According to transition-state theory on HSE06-D3(BJ)//r²SCAN+rVV10, the reaction O-B(OEt)2* + H2O → O-B(OH)(OEt)* + EtOH (co-reactant's ligand exchange; following O-H* + B(OEt)3 → O-B(OEt)2* + EtOH; the grafted B is bonded to one O of the surface) on low-cristobalite SiO2(101) carrying 4.9 single (Q³) SiOH groups per 100 Å² (1.63 nm² cell) (remark: r2SCAN+rVV10 missed its lab check on barriers; the products lie above the transition state) has a decadic logarithm of the unimolecular rate constant (s⁻¹) for reaction of the adsorbed complex at 300 °C of 5.8 and a decadic logarithm of the unimolecular rate constant (s⁻¹) for reaction of the adsorbed complex at 400 °C of 6.7.